DFT results

We ran DFT-r2SCAN on tetragonal intermetallic La8CoRh5 (space group I-4, #82) and found that its resistivity times mean free path along worst axis is 31.2 ×10⁻¹⁶ Ω m².

When monoclinic strontium gold bismuth antimonide (SrAu2BiSb) (space group P2_1/m, #11) is calculated with r²SCAN+rVV10, the mean Bader charge (Sr) is 1.47 e, the mean Bader charge (Au) is -0.77 e, the mean Bader charge (Bi) is 0.04 e and the mean Bader charge (Sb) is 0.03 e.

We ran DFT-r2SCAN on orthorhombic intermetallic Ni5PdPt6 (space group Immm, #71) and found that its states at Fermi level with spin-orbit coupling is 0.99 per eV per atom.

When V11Ga (space group Immm) is calculated with DFT-r2SCAN (remark: metallic, and in good metals electrons carry most of the heat), the bulk over shear modulus is 3.30, the longitudinal sound speed is 5.63 km/s, the transverse sound speed is 2.61 km/s, the mean sound speed is 2.94 km/s, the Debye temperature is 367 K and the minimum lattice thermal conductivity is 1.1 W/(m K).